{"compound": "interstitial H in the SiO2/Si(110) interface region", "system": "0.0 Å on the Si side of interface 2, coordinated by 1 O at charge +1 and by 1 Si at charge -1", "method": "HSE06 hybrid DFT", "remark": "one site in one model; one charge is only metastable; its depth differs with its charge; this method missed its lab check", "transition level above valence band of Si (+1/0) [eV]": 1.14, "transition level below conduction band of Si (+1/0) [eV]": -0.02, "transition level above valence band of amorphous SiO2 (+1/0) [eV]": 4.74, "transition level below conduction band of amorphous SiO2 (+1/0) [eV]": 2.73}